Q: What does rSCAN give for AlB2As2P (space group P3m1)?
A: The electronic density of states near the Fermi level (within about 0.4 eV) is 0.087 states/eV per atom.

Q: What does DFT (PBEsol) give for a neutral Ti vacancy in Ti3Zn3N (space group Fd-3m) (28-atom cell)?
A: The electronic density of states near the Fermi level (within about 0.4 eV) is 0.670 states/eV per atom.

Task: estimate the r²SCAN+rVV10 result for the point defect Nb<sub>W</sub> in ZrW<sub>2</sub> (space group Fd-3m) (1 of 16 replaced).
Answer: electronic density of states near the Fermi level (within about 0.4 eV) 0.487 states/eV per atom

Task: estimate the WC result for Bi at the Te position (next to 3 V) in WVS2Te2 (space group #156) (1 out of 8).
Answer: electronic density of states near the Fermi level (within about 0.4 eV) 0.354 states/eV per atom, spin polarization P close to the Fermi level -20.61 %, total magnetization of the cell 3.86 μB and highest spin magnetic moment among all atomic sites 1.030 μB

Task: estimate the r²SCAN+rVV10 result for a neutral As-on-Ag antisite in SrAgNiAs2 (space group I-4m2) (under +2% of biaxial strain in the (001) plane, 25-atom cell).
Answer: electronic density of states near the Fermi level (within about 0.4 eV) 0.396 states/eV per atom

Q: What does WC give for ZrTiVN<sub>3</sub> (space group P-3m1)?
A: The electronic density of states near the Fermi level (within about 0.4 eV) is 0.546 states/eV per atom.

Q: What does r2SCAN meta-GGA give for the neutral point defect V<sub>Si</sub> (next to 2 Si, 4 Ti and 2 Zr) in ordered Zr<sub>0.25</sub>Ti<sub>0.75</sub>Si<sub>2</sub> (space group Amm2) (calculated in a cell of 36 atoms)?
A: The electronic density of states near the Fermi level (within about 0.4 eV) is 0.284 states/eV per atom.

Task: estimate the DFT (PBE) result for the point defect Au<sub>Ru</sub> in MoRu (space group P-6m2) (1 of 18 replaced).
Answer: electronic density of states near the Fermi level (within about 0.4 eV) 0.900 states/eV per atom

Task: estimate the PW91 result for D022 NbAl3 (space group I4/mmm).
Answer: electronic density of states near the Fermi level (within about 0.4 eV) 0.158 states/eV per atom

Task: estimate the DFT (PBEsol) result for the neutral point defect V<sub>Y</sub> in YC<sub>6</sub> (space group P6<sub>3</sub>/mmc) (calculated in a cell of 42 atoms).
Answer: electronic density of states near the Fermi level (within about 0.4 eV) 0.209 states/eV per atom

Q: What does DFT (PBE) give for the point defect As<sub>Sb</sub> (7-fold site) in Ir3Ge7-type Mo<sub>3</sub>Sb<sub>7</sub> (1 of 28 replaced) (remark: doubtful)?
A: The electronic density of states near the Fermi level (within about 0.4 eV) is 0.707 states/eV per atom.

Task: estimate the r2SCAN meta-GGA result for the point defect In<sub>Ag</sub> in B11 TiAg (dopant: In, 25%).
Answer: electronic density of states near the Fermi level (within about 0.4 eV) 0.604 states/eV per atom

Task: estimate the DFT (PBEsol) result for the point defect Au<sub>Ag</sub> (next to 12 Ag) in Ag<sub>3</sub>Cu<sub>2</sub>In (space group P-6m2) (1 of 12 replaced).
Answer: electronic density of states near the Fermi level (within about 0.4 eV) 0.281 states/eV per atom

Q: What does DFT (PBEsol) give for the neutral point defect V<sub>Mo</sub> in ordered W<sub>0.5</sub>Mo<sub>0.5</sub>N (space group Pmc2<sub>1</sub>) (calculated in a cell of 32 atoms)?
A: The electronic density of states near the Fermi level (within about 0.4 eV) is 0.411 states/eV per atom.

Task: estimate the TPSS result for a neutral Cr vacancy in Cr (space group Im-3m) (32-atom cell).
Answer: electronic density of states near the Fermi level (within about 0.4 eV) 0.765 states/eV per atom

Q: What does GFN1-xTB (tight binding) give for Sc substituting for Mo in NbWMo2S8 (space group P-6m2) (1 in 8)?
A: The electronic density of states near the Fermi level (within about 0.4 eV) is 0.423 states/eV per atom.